Computed values

Formula & Theory & Remark & Result \\
\hline
WN(10-10) (P-6m2) deposited on AuI(001) (P42/ncm) & r²SCAN+rVV10 with HSE06 band edges & this method failed a lab check: a barrier's change between two metals on one substrate & electron barrier 1.90 eV; hole barrier 0.197 eV \\
film of Cr2AlC(0001) (P63/mmc) on SrCaSi(001) (Pnma) & r²SCAN+rVV10 & - & shortest distance across 2.48 Å; interface dipole 2.36 eV \\